the filling of voids (a learned potential's choice of filling) gives Mn3RuSi in P4/nmm a N atoms taken up per formula unit of 0.5.